Computed values

| formula | system | theory | remark | result |
|---|---|---|---|---|
| RhCl(PF3)* → Rh(PF3)* + Cl* on Rh(211) | - | optB88-vdW//rev-vdW-DF2 | the same calculation in rev-vdW-DF2 missed its lab check | activation energy from the adsorbed reactant 0.01 eV |
| RuO4* → RuO3* + O* on Ru(0001) already carrying 11.8 × 10¹⁴ Si adatoms/cm² | 1.02 nm² cell | RPBE//rev-vdW-DF2 | it may split as it lands; the layer has a lower arrangement that the search missed; the barrier may be too high, as the path starts above the reactants' lowest state; the saddle has no imaginary mode on a rigid slab; the surface itself rearranges; the layer rearranges into a lower form than its reference | activation energy from the adsorbed reactant 0.24 eV |
| HCOOH* → HCOO* + H* on Mo(110) already carrying 10.7 × 10¹⁴ O adatoms/cm² | 1.12 nm² cell | optB88-vdW//rev-vdW-DF2 | the same calculation in rev-vdW-DF2 missed its lab check on clean surfaces' barriers; the layer rearranges into a lower form than its reference; the layer has a lower arrangement that the search missed; counts from the reactant's rearranged layer; the top may be too high, as its layer is in a higher form than the reactant's | activation energy from the adsorbed reactant 1.02 eV; reverse activation energy relative to the separately adsorbed products 2.09 eV |
| CF3C(O)CCOH* → CF3C(O)CCO* + H* on Ir(211) | - | r²SCAN+rVV10//rev-vdW-DF2 | the same calculation in rev-vdW-DF2 missed its lab check | activation energy from the adsorbed reactant 0.87 eV; energy of the activated complex relative to the reactant in the gas phase -4.10 eV |
| reaction C2* → 2 C* on Ru/Si-terminated CsCl-type RuSi(110) | - | RPBE//rev-vdW-DF2 | the surface itself rearranges; only an estimate, as no saddle converged | activation energy from the adsorbed reactant 1.57 eV |
| the reaction BC* → B* + C* on Si-terminated tetragonal MoSi2(112) | - | optB88-vdW//rev-vdW-DF2 | the same calculation in rev-vdW-DF2 missed its lab check; the saddle has no imaginary mode on a rigid slab; the surface itself rearranges | activation energy from the adsorbed reactant 1.79 eV |
| the reaction Al(CH3)3Br* → Al(CH3)2Br* + CH3* on Al-terminated γ-TiAl(110) | - | rev-vdW-DF2 | this method missed its lab check | activation energy from the adsorbed reactant 0.63 eV |
| the reaction Ti(N(CH3)2)3(Cp)* → Ti(CH3NCH2)(N(CH3)2)2(Cp)* + H* on Al-terminated Al3Ti(110) | - | rev-vdW-DF2 | this method missed its lab check | activation energy from the adsorbed reactant 1.22 eV; energy of the activated complex relative to the reactant in the gas phase 0.12 eV |
| reaction Ti(CH3CH(CH3)O)3(NH3)* → Ti(CH3CH(CH3)O)2(NH3)* + CH3CH(CH3)O* on N/Ti-terminated TiN(100) | - | optB88-vdW//rev-vdW-DF2 | the same calculation in rev-vdW-DF2 missed its lab check | activation energy from the adsorbed reactant 1.34 eV |
| SiH4(ads) → SiH3(ads) + H(ads) on TiSi2(111) (C54 phase, Si termination, Cl precoverage 7.3 nm⁻²) | 1.36 nm² cell | r²SCAN+rVV10//rev-vdW-DF2 | the same calculation in rev-vdW-DF2 missed its lab check on clean surfaces' barriers; the surface itself rearranges; the layer rearranges into a lower form than its reference; the layer has a lower arrangement that the search missed; counts from the reactant's rearranged layer; the top may be too high, as its layer is in a higher form than the reactant's; may include a further rebuilding of the surface | activation energy from the adsorbed reactant 0.61 eV |
| CH3N(CH3)CH2C(CH3)O* → CH3N(CH3)CHC(CH3)O* + H* step on the Ni-terminated δ-Ni2Si(100) slab (axes b < a < c) | - | r²SCAN+rVV10//rev-vdW-DF2 | the same calculation in rev-vdW-DF2 missed its lab check | activation energy from the adsorbed reactant 0.91 eV; energy of the activated complex relative to the reactant in the gas phase -1.44 eV |
| AlHI2(a) → AlI2(a) + H(a) on NiAl(110)-Al/Ni | - | rev-vdW-DF2 | this method missed its lab check | activation energy from the adsorbed reactant 0.07 eV; energy of the activated complex relative to the reactant in the gas phase -2.11 eV |
| formation of cyclo[CH2CH2CHCHCH]* and H* from cyclo[CH2CH2CH2CHCH]* on the W(110) facet | - | rev-vdW-DF2 | this method missed its lab check | activation energy from the adsorbed reactant 0.36 eV; energy of the activated complex relative to the reactant in the gas phase -1.59 eV |
| Mo(NH)Cl3* → Mo(NH)Cl2* + Cl* on the Mo/N-terminated β-Mo2N(001) surface | - | optB88-vdW//rev-vdW-DF2 | the same calculation in rev-vdW-DF2 missed its lab check; the program warned about an electronic state | activation energy from the adsorbed reactant 0.45 eV |
| the reaction CCN* → CN* + C* on Al/Ir-terminated IrAl(110) | - | r²SCAN+rVV10//rev-vdW-DF2 | the same calculation in rev-vdW-DF2 missed its lab check; the surface itself rearranges | activation energy from the adsorbed reactant 1.36 eV |
| CH3CH(CH3)NC(CH3)NC(CH2)CH2* → CH3C(CH3)NC(CH3)NC(CH2)CH2* + H* on Cu(111) | - | optB88-vdW//rev-vdW-DF2 | the same calculation in rev-vdW-DF2 missed its lab check | activation energy from the adsorbed reactant 1.27 eV |